r2SCAN+rVV10 gives polar orthorhombic (Pca21) HfO2 with Y on 6.25% of the cation sites and F on 3.12% of the anion sites (stress-free, one quasi-random Hf30Y2O62F2 cell, uniform polarization reversal with the polar and spacer layers swapping roles) (remark: not checked against measurements) an energy of the reversed state relative to the start, with the dopants left in place of 35.8 meV per formula unit and a spontaneous polarization (half the charge switched along c) of 51.1 μC/cm².

LDA gives Er-doped polar orthorhombic HfO<sub>2</sub> (Pca2₁) with Er on 6.25% of cation sites and charge-compensating vacancies on 1.56% of O sites (stress-free, one SQS (Hf<sub>30</sub>Er<sub>2</sub>O<sub>63</sub>), homogeneous switching, polar layers become spacers and spacers become polar) (remark: not checked against measurements) an energy of the reversed state relative to the start, with the dopants left in place of 16.9 meV per formula unit and a spontaneous polarization (half the charge switched along c) of 51.7 μC/cm².

LDA gives Si-doped polar orthorhombic (Pca2_1) Hf<sub>0.5</sub>Zr<sub>0.5</sub>O<sub>2</sub> with Si on 3.12% of the cation sites and uncompensated vacancies on 1.56% of the O sites (stress-free, one SQS (Zr<sub>16</sub>Hf<sub>15</sub>SiO<sub>63</sub>), homogeneous switching, polar layers become spacers and spacers become polar) (remark: not checked against measurements) an energy of the reversed state relative to the start, with the dopants left in place of 8.0 meV per formula unit and a spontaneous polarization (half the charge switched along c) of 53.6 μC/cm².

LDA predicts that Gd- and Ta-codoped o-Hf<sub>0.5</sub>Zr<sub>0.5</sub>O<sub>2</sub> (Pca2₁), Gd at 3.12% and Ta at 3.12% of the cation sublattice (stress-free, one SQS (Hf<sub>15</sub>Zr<sub>15</sub>GdTaO<sub>64</sub>), homogeneous switching, polar layers become spacers and spacers become polar) (remark: not checked against measurements) has an energy of the reversed state relative to the start, with the dopants left in place of -0.4 meV per formula unit and a spontaneous polarization (half the charge switched along c) of 56.2 μC/cm².

r2SCAN+rVV10 predicts that Lu- and Nb-codoped o-Hf<sub>0.5</sub>Zr<sub>0.5</sub>O<sub>2</sub> (Pca2₁), Lu at 12.5% and Nb at 12.5% of the cation sublattice (stress-free, one SQS (Hf<sub>12</sub>Zr<sub>12</sub>Lu<sub>4</sub>Nb<sub>4</sub>O<sub>64</sub>), homogeneous switching, polar layers become spacers and spacers become polar) (remark: not checked against measurements) has an energy of the reversed state relative to the start, with the dopants left in place of -5.0 meV per formula unit and a spontaneous polarization (half the charge switched along c) of 53.8 μC/cm².

r2SCAN+rVV10 predicts that polar orthorhombic (Pca21) Hf<sub>0.5</sub>Zr<sub>0.5</sub>O<sub>2</sub> with Ti on 6.25% of the cation sites ((111) thin film, in-plane biaxial strain -1%, one Hf<sub>15</sub>Zr<sub>15</sub>Ti<sub>2</sub>O<sub>64</sub> quasirandom supercell, homogeneous ferroelectric switching along the polar/spacer layer-exchange path) (remark: not checked against measurements) has an energy of the reversed state relative to the start, with the dopants left in place of -0.1 meV per formula unit, a spontaneous polarization (half the charge switched along c) of 56.3 μC/cm² and a spontaneous polarization (normal to the film) of 33.2 μC/cm².

PBEsol gives polar orthorhombic (Pca21) Hf0.5Zr0.5O2 with Gd on 6.25% of the cation sites and compensating vacancies on 1.56% of the O sites ((111) film at +2% biaxial strain, one quasi-random Hf15Zr15Gd2O63 cell, uniform polarization reversal with the polar and spacer layers swapping roles) (remark: not checked against measurements) an energy of the reversed state relative to the start, with the dopants left in place of 10.6 meV per formula unit and a spontaneous polarization (half the charge switched along c) of 42.7 μC/cm².

LDA predicts that O-deficient orthorhombic Pca2_1 Hf<sub>0.75</sub>Zr<sub>0.25</sub>O<sub>2</sub> with uncompensated vacancies on 1.56% of the O sites (stress-free, one SQS (Hf<sub>24</sub>Zr<sub>8</sub>O<sub>63</sub>), homogeneous switching, polar layers become spacers and spacers become polar) (remark: not checked against measurements) has an energy of the reversed state relative to the start, with the dopants left in place of 6.6 meV per formula unit and a spontaneous polarization (half the charge switched along c) of 57.3 μC/cm².

PBEsol gives Sc- and Nb-codoped o-ZrO<sub>2</sub> (Pca2₁), Sc at 6.25% and Nb at 6.25% of the cation sublattice (stress-free, one SQS (Zr<sub>28</sub>Sc<sub>2</sub>Nb<sub>2</sub>O<sub>64</sub>), homogeneous switching, polar layers become spacers and spacers become polar) (remark: not checked against measurements) an energy of the reversed state relative to the start, with the dopants left in place of 1.3 meV per formula unit and a spontaneous polarization (half the charge switched along c) of 54.7 μC/cm².

LDA gives polar orthorhombic (Pca21) ZrO<sub>2</sub> with Ti on 6.25% of the cation sites ((001) thin film, in-plane biaxial strain +2%, one Zr<sub>30</sub>Ti<sub>2</sub>O<sub>64</sub> quasirandom supercell, homogeneous ferroelectric switching along the polar/spacer layer-exchange path) (remark: not checked against measurements) an energy of the reversed state relative to the start, with the dopants left in place of 0.0 meV per formula unit and a spontaneous polarization (half the charge switched along c) of 47.4 μC/cm².

LDA gives polar orthorhombic (Pca21) Hf0.5Zr0.5O2 with Y on 6.25% of the cation sites and compensating vacancies on 1.56% of the O sites ((111) film at -1% biaxial strain, one quasi-random Hf15Zr15Y2O63 cell, uniform polarization reversal through the tetragonal structure) (remark: not checked against measurements) an energy of the reversed state relative to the start, with the dopants left in place of 16.9 meV per formula unit and a spontaneous polarization (half the charge switched along c) of 52.8 μC/cm².

r²SCAN gives polar orthorhombic (Pca21) HfO2 with Ca on 3.12% of the cation sites and compensating vacancies on 1.56% of the O sites ((111) film at 0% biaxial strain, one quasi-random Hf31CaO63 cell, uniform polarization reversal with the polar and spacer layers swapping roles) (remark: not checked against measurements) an energy of the reversed state relative to the start, with the dopants left in place of 17.2 meV per formula unit and a spontaneous polarization (half the charge switched along c) of 48.4 μC/cm².

LDA predicts that polar orthorhombic (Pca21) HfO2 with Mg on 6.25% of the cation sites and compensating vacancies on 3.12% of the O sites (stress-free, one quasi-random Hf30Mg2O62 cell, uniform polarization reversal with the polar and spacer layers swapping roles) (remark: not checked against measurements) has an energy of the reversed state relative to the start, with the dopants left in place of 40.1 meV per formula unit and a spontaneous polarization (half the charge switched along c) of 48.8 μC/cm².

r2SCAN+rVV10 gives Mg-doped polar orthorhombic ZrO<sub>2</sub> (Pca2₁) with Mg on 3.12% of cation sites and charge-compensating vacancies on 1.56% of O sites ((001) thin film, in-plane biaxial strain +3%, one Zr<sub>31</sub>MgO<sub>63</sub> quasirandom supercell, homogeneous ferroelectric switching along the polar/spacer layer-exchange path) (remark: not checked against measurements) an energy of the reversed state relative to the start, with the dopants left in place of 9.2 meV per formula unit and a spontaneous polarization (half the charge switched along c) of 36.1 μC/cm².

PBEsol predicts that polar orthorhombic (Pca21) Hf0.5Zr0.5O2 with Sc on 6.25% of the cation sites and Ta on 6.25% of the cation sites (stress-free, one quasi-random Hf14Zr14Sc2Ta2O64 cell, uniform polarization reversal with the polar and spacer layers swapping roles) (remark: not checked against measurements) has an energy of the reversed state relative to the start, with the dopants left in place of 0.8 meV per formula unit and a spontaneous polarization (half the charge switched along c) of 54.6 μC/cm².

r2SCAN+rVV10 gives polar orthorhombic (Pca21) ZrO<sub>2</sub> with Sc on 6.25% of the cation sites and F on 3.12% of the anion sites (stress-free, one SQS (Zr<sub>30</sub>Sc<sub>2</sub>O<sub>62</sub>F<sub>2</sub>), homogeneous switching, polar layers become spacers and spacers become polar) (remark: not checked against measurements) an energy of the reversed state relative to the start, with the dopants left in place of 33.8 meV per formula unit and a spontaneous polarization (half the charge switched along c) of 51.4 μC/cm².

r2SCAN+rVV10 predicts that polar orthorhombic (Pca21) Hf0.5Zr0.5O2 with Al on 6.25% of the cation sites and Ta on 6.25% of the cation sites (stress-free, one quasi-random Hf14Zr14Al2Ta2O64 cell, uniform polarization reversal with the polar and spacer layers swapping roles) (remark: not checked against measurements) has an energy of the reversed state relative to the start, with the dopants left in place of 10.2 meV per formula unit and a spontaneous polarization (half the charge switched along c) of 48.1 μC/cm².

LDA predicts that Mg-doped polar orthorhombic Hf<sub>0.5</sub>Zr<sub>0.5</sub>O<sub>2</sub> (Pca2₁) with Mg on 3.12% of cation sites and charge-compensating vacancies on 1.56% of O sites ((111) thin film, in-plane biaxial strain +2%, one Zr<sub>16</sub>Hf<sub>15</sub>MgO<sub>63</sub> quasirandom supercell, homogeneous ferroelectric switching along the polar/spacer layer-exchange path) (remark: not checked against measurements) has an energy of the reversed state relative to the start, with the dopants left in place of 14.6 meV per formula unit and a spontaneous polarization (half the charge switched along c) of 48.2 μC/cm².

r2SCAN+rVV10 predicts that Ba-doped polar orthorhombic HfO<sub>2</sub> (Pca2₁) with Ba on 3.12% of cation sites and charge-compensating vacancies on 1.56% of O sites (stress-free, one SQS (Hf<sub>31</sub>BaO<sub>63</sub>), homogeneous switching, polar layers become spacers and spacers become polar) (remark: not checked against measurements) has an energy of the reversed state relative to the start, with the dopants left in place of 29.9 meV per formula unit and a spontaneous polarization (half the charge switched along c) of 49.0 μC/cm².

LDA gives polar orthorhombic (Pca21) HfO<sub>2</sub> with La on 6.25% of the cation sites and F on 3.12% of the anion sites (stress-free, one SQS (Hf<sub>30</sub>La<sub>2</sub>O<sub>62</sub>F<sub>2</sub>), homogeneous switching, polar layers become spacers and spacers become polar) (remark: not checked against measurements) an energy of the reversed state relative to the start, with the dopants left in place of 33.6 meV per formula unit and a spontaneous polarization (half the charge switched along c) of 51.8 μC/cm².

PBEsol gives Y- and Mo-codoped o-ZrO<sub>2</sub> (Pca2₁), Y at 12.5% and Mo at 6.25% of the cation sublattice (zero stress, single Zr<sub>26</sub>Y<sub>4</sub>Mo<sub>2</sub>O<sub>64</sub> SQS, homogeneous polarization switching via the tetragonal phase) (remark: not checked against measurements) an energy of the reversed state relative to the start, with the dopants left in place of 0.9 meV per formula unit and a spontaneous polarization (half the charge switched along c) of 46.3 μC/cm².

r2SCAN+rVV10 gives polar orthorhombic (Pca21) HfO2 with Y on 12.5% of the cation sites and Ta on 12.5% of the cation sites (stress-free, one quasi-random Hf24Y4Ta4O64 cell, uniform polarization reversal with the polar and spacer layers swapping roles) (remark: not checked against measurements) an energy of the reversed state relative to the start, with the dopants left in place of -6.9 meV per formula unit and a spontaneous polarization (half the charge switched along c) of 52.8 μC/cm².

r2SCAN+rVV10 predicts that polar orthorhombic (Pca21) ZrO2 with Gd on 6.25% of the cation sites and compensating vacancies on 1.56% of the O sites ((001) film at +2% biaxial strain, one quasi-random Zr30Gd2O63 cell, uniform polarization reversal with the polar and spacer layers swapping roles) (remark: not checked against measurements) has an energy of the reversed state relative to the start, with the dopants left in place of -2.1 meV per formula unit and a spontaneous polarization (half the charge switched along c) of 40.8 μC/cm².

r²SCAN predicts that Y- and Ta-codoped o-HfO<sub>2</sub> (Pca2₁), Y at 3.12% and Ta at 3.12% of the cation sublattice (stress-free, one SQS (Hf<sub>30</sub>YTaO<sub>64</sub>), homogeneous switching, polar layers become spacers and spacers become polar) (remark: not checked against measurements) has an energy of the reversed state relative to the start, with the dopants left in place of 0.3 meV per formula unit and a spontaneous polarization (half the charge switched along c) of 51.7 μC/cm².